DFT results

Compound	Space group	System	Functional	Surface formation energy [J/m²]
CuSbF$_6$	Fm$\bar{3}$m	(111) surface plane, terminated by half a layer of Cu over 3 F	DFT (r2SCAN)	0.3
CaY2Te2Se2	P2/m	(111) surface, ending in Se over CaY2Te2	r²SCAN+rVV10	0.5
Cu2MgSiTe4	I-42m	(001) surface, ending in half a plane of Cu over 2 Te	r²SCAN+rVV10	0.5
scheelite WSrO$_4$	I4$_1$/a	(112) surface plane, terminated by O over O	DFT (r2SCAN)	0.6
sillenite Bi$_{12}$SiO$_{20}$	-	(110) surface plane, terminated by Bi over 3 O	DFT (r2SCAN)	0.6
PdY$_3$	Pnma	(100) surface plane, terminated by 2 Y over Pd	DFT (r2SCAN)	1.2
ZnAuPd$_2$Sc$_4$	R$\bar{3}$m	(0001) surface plane, terminated by half a layer of Au over Sc	DFT (r2SCAN)	1.4
Chevrel-phase Mo$_3$S$_4$	-	(11$\bar{2}$0) surface plane, terminated by S over MoS	DFT (r2SCAN)	0.6
V$_3$Te$_4$	C2/m	(100) surface plane, terminated by half a layer of V over Te	DFT (r2SCAN)	0.8
Nb$_2$MnBa$_3$O$_9$	P$\bar{3}$m1	(0001) surface plane, terminated by half a layer of Mn over Ba	r²SCAN+U	1.1
RuMnV$_2$	P4/mmm	(001) surface plane, terminated by half a layer of Ru over V	DFT (r2SCAN)	3.0
InZnYb	P6$_3$/mmc	(0001) surface plane, terminated by half a layer of Yb over ZnIn	DFT (r2SCAN)	0.9
PtNiF$_6$	R$\bar{3}$	(01$\bar{1}$2) surface plane, terminated by half a layer of F over 2 F and NiPt	r²SCAN+U	0.5
Co$_2$C	Pnnm	(110) surface plane, terminated by Co over Co and 2 C	DFT (r2SCAN)	2.1
Ca$_2$Al(SO$_4$)$_2$ClF$_2$·4H$_2$O	I4/m	(100) surface plane, terminated by O over O$_2$H$_2$	DFT (r2SCAN)	0.4
melilite-type Be$_2$Pr$_2$GeO$_7$	-	(101) surface plane, terminated by Pr over 2 O	DFT (r2SCAN)	1.6
spinel Ni$_3$O$_4$	-	(111) surface plane, terminated by half a layer of Ni over Ni and 4 O	DFT (r2SCAN)	1.5
ZnRhF6	R-3	(10-11) surface, ending in half a plane of Zn over F	DFT (r2SCAN)	0.6
CaZnSi	P63/mmc	(10-12) surface, ending in ZnSi over 2 Ca	DFT (r2SCAN)	1.1
Nb$_7$S$_{12}$	C2/m	(001) surface plane, terminated by 3 S over 3 Nb	r²SCAN+rVV10	0.2
AuMgCa	Pnma	(100) surface plane, terminated by Ca over Mg	DFT (r2SCAN)	0.9
B1 HfN	-	(110) surface plane, terminated by HfN over HfN	DFT (r2SCAN)	2.8
CrBaSeO$_6$	C2	(10$\bar{1}$) surface plane, terminated by O over BaCrSeO$_3$	DFT (r2SCAN)	0.4
SnCaSr	Pnma	(100) surface plane, terminated by Sr over Ca	DFT (r2SCAN)	0.6
HfSrSb$_2$	R$\bar{3}$m	(10$\bar{1}$4) surface plane, terminated by Sb over SrHf	r²SCAN+rVV10	0.6
hexagonal Y$_2$O$_2$S	P$\bar{3}$m1	(10$\bar{1}$0) surface plane, terminated by half a layer of S over YO	DFT (r2SCAN)	1.3
CaZnFeAs$_2$O$_{10}$	P$\bar{1}$	(112) surface plane, terminated by half a layer of Ca over O	r²SCAN+U	0.8
Hf2InN	P63/mmc	(10-11) surface, ending in half a plane of N over In	DFT (r2SCAN)	1.6
Pb$_8$InRb$_5$	R$\bar{3}$m	(0001) surface plane, terminated by half a layer of Rb over Pb	DFT (r2SCAN)	0.1
rock-salt BiLa	-	(100) surface plane, terminated by BiLa over BiLa	r²SCAN+rVV10	0.6
Nb$_{13}$LiO$_{33}$	C2/m	(100) surface plane, terminated by half a layer of O over Nb, O, half a layer of O, NbO, O, half a layer of O and NbO$_2$	DFT (r2SCAN)	1.0
MnFeGe	P-3m1	(0001) surface, ending in half a plane of Mn over Ge	DFT (r2SCAN)	1.2